DFT results

Task: estimate the DFT-HSE06 result for interstitial hydrogen in amorphous InGaZnO₄ quenched at 3 K/ps (168-atom sample no. 3, Fermi level at the conduction band minimum, against ½H2) (remark: a learned potential made the glass; the activation energy is too high, to judge by measurements).
Answer: lowest formation energy plus long-range migration barrier (charge +1) 0.32 eV